crystal  symmetry  case  theory  density of states within about 0.4 eV of the Fermi level [states/eV per atom]  spin polarisation near the Fermi level [%]  largest spin moment on one atom [μB]
TaNb3Co8  P3m1, No. 156  FM ordering  LDA  1.470  -2.51  0.220